Computed values

Within HISS, BeZnS2 in Pna21 is found to have a theoretical band gap of 5.1 eV.